First-principles data

Compound  Symmetry  System  Theory  Remark  Result
interstitial Co in OH-containing a-SiO2 at one OH group per six Si  -  +1 charge state, Fermi level at the middle of the gap, averaged over supercells using the most stable site in each  r2SCAN+rVV10 on r2SCAN geometries  not checked against measurements; the glass is a bond-switching model  solution energy referenced to bulk Co 2.08 eV; incorporation energy relative to an isolated Co atom -2.81 eV
gaseous PtHMe(cod)  -  name: (1,5-cyclooctadiene)hydrido(methyl)platinum  binary-encounter-Bethe (BEB) theory on G0W0 levels//ωB97X-D3(BJ)  not checked against measurements  total electron-impact ionization cross section at 70 eV 33.4 Å²; total electron-impact ionization cross section at 100 eV 32.2 Å²; total electron-impact ionization cross section at 200 eV 25.3 Å²; total electron-impact ionization cross section at 500 eV 14.7 Å²; total electron-impact ionization cross section at 1000 eV 8.91 Å²
amorphous GaZnO_x (Ga/Zn = 1/5)  -  O atom (bonded to 4 Zn; 3.01 Å from the defect) at interstitial H (charge -1; as a hydroxyl; nearest metals Zn at 2.2 Å, Zn at 2.3 Å, Zn at 2.3 Å, Zn at 2.4 Å and Zn at 2.5 Å)  r²SCAN  such values missed their lab check; a learned potential made the glass; it may ionize in a larger cell; metals trap two of the electrons, and in HSE06 such forms are almost never as stable as charge +1  C_Q(¹⁷O) 1.55 MHz; asymmetry parameter of the nuclear quadrupole interaction 0.27
α-cristobalite SiO2(101) with 4.9 NH2 per nm²  -  band of the symmetric N-H stretch of weakly hydrogen-bonded NH2 bonded to Si (2 modes per cell) at the reacting site after the step N-H* + HfCl4 → N-HfCl3* + HCl, 1.6 nm² cell  r2SCAN+rVV10  such values missed their lab check in r2SCAN+rVV10; one of several forms of this termination; the product may have lower forms  intensity-weighted harmonic frequency ΣI_iω_i/ΣI_i 3467 1/cm; harmonic wavenumber after deuteration (H → D) 2513 1/cm
one Ni adatom on strained Ir(111) (εxx = εyy = +3%)  -  -  GGA-PBEsol  not checked against measurements  Ea for hopping along the fast-diffusion direction 0.371 eV
H-covered GaN(000-1) surface  -  reaction GaCl(g) + H* → GaHCl* (insertion in a surface bond) at a surface N atom, H coverage of 3/4 monolayer, surface supercell of 1.05 nm²  transition-state theory on HSE06-D3(BJ)//r2SCAN+rVV10  not checked against measurements  log10 r (r in s⁻¹ per free site), from the gas phase at 1 Torr and 700 °C 1.5; log10 r (r in s⁻¹ per free site), from the gas phase at 1 Torr and 900 °C 1.8; log10 r (r in s⁻¹ per free site), from the gas phase at 1 Torr and 1100 °C 2.0; base-10 logarithm of the rate constant (s⁻¹) at 700 °C, with the adsorbed state as the initial state 3.6; base-10 logarithm of the rate constant (s⁻¹) at 900 °C, with the adsorbed state as the initial state 5.2; base-10 logarithm of the rate constant (s⁻¹) at 1100 °C, with the adsorbed state as the initial state 6.3
β-Si3N4  P6_3/m, hexagonal  P_Si-O_i complex, N↑ − N↓ equivalent to 1 μB at q = -2 and 0 μB at q = -3, higher-lying local minimum at q = -2  HSE06 + one-dimensional multiphonon theory  it has rearranged away from the named sites; one charge is never the lowest (negative U); the repulsion is overstated; such values missed their lab check badly, and real capture can be far faster  direct multiphonon electron capture cross-section at 300 K, charge state -2 3.4e-22 cm²; direct multiphonon electron capture cross-section at 150 K, charge state -2 5.2e-24 cm²; direct multiphonon electron capture cross-section at 450 K, charge state -2 3.8e-21 cm²; electron trapping coefficient at 300 K via direct multiphonon emission, trap charge state -2 prior to capture 4.6e-15 cm³/s; Eσ for electron capture near 300 K, initial charge state q = -2 0.16 eV
porous organosilicate glass (SiCOH) with two methyl groups to three Si (modelled as Si27C18O45H54)  -  reaction Si-CH3 + CH3OH → Si-OCH3 + CH4 of one molecule with one Si-CH3 bond, at one 1.84 Å bond picked for a low transition state, with the attacked Si bonded to 3 O and 1 C, and the leaving C to 3 H and 1 Si at angles of 111°, 111° and 112° to the bond  r2SCAN+rVV10  not checked against measurements; the glass is a bond-switching model  initial-state energy (molecule next to the bond) referenced to the free gas and the bare glass -0.57 eV